crystal; symmetry; case; method; remark; result
In5GaAs2Sb4; Cm; +1% biaxial strain in the (010) plane, other dimensions held; r²SCAN; -; "average nearest-neighbor distance ⟨dNN⟩ 2.694 angstrom; shortest As–neighbor distance in the first coordination shell 2.513 angstrom; distance from As to its farthest first-shell neighbor 2.724 angstrom"
Zr2PtNiSi4; Cmc21; Cmc21 order with 100% unlike pairs; LDA; doubtful: it includes the strain energy of another functional's geometry; formation energy per atom -0.57 eV/atom
Ge2HgS2Te; P-3m1; -; r²SCAN; -; average DOS within approximately ±0.2 eV of the Fermi level 0.151 states/eV per atom
B4AlP3As2; Imm2; -; PET-OMAD-S (machine-learned potential); -; formation energy per atom -0.20 eV/atom
Hg2Ge2PAs3; P1; C2 order with 50% unlike pairs; SevenNet-l3i5 (machine-learned potential); -; cell volume per atom 25.8 A^3/atom
Fe2Rh5Pt; I4/mmm; +1.5% biaxial strain in the (001) plane; r²SCAN; -; "cell parameter a 5.455 angstrom; unit-cell parameter c 7.458 angstrom; density 12.29 g/cc; average nearest-neighbor distance ⟨dNN⟩ 2.682 angstrom; shortest Rh–neighbor distance in the first coordination shell 2.682 angstrom; distance from Rh to its farthest first-shell neighbor 2.727 angstrom"
LiNiC2O6; R-3; -; HSEsol; -; net magnetization 0.10 Bohr magnetons per atom
CaCoSb2; P4/nmm; at 6 GPa; MACE-MPA-0 (machine-learned potential); -; cell volume per atom 21.4 A^3/atom
Ti3Se5; C2/c; -; PBEsol; -; formation energy per atom -1.15 eV/atom
Ga3B3As4Sb2; P3m1; -; PBEsol; -; cell volume per atom 19.6 A^3/atom
PbRu2S6; P-31m; -; SCAN+rVV10; -; cell volume per atom 18.5 A^3/atom
Zn3Pb5Se4Te4; Cm; -; r²SCAN; -; "density 6.131 g/cc; average nearest-neighbor distance ⟨dNN⟩ 2.642 angstrom; cell parameter a 19.68 angstrom; b 8.532 angstrom; unit-cell parameter c 6.657 angstrom; lattice angle β of the conventional cell 94.28 degrees"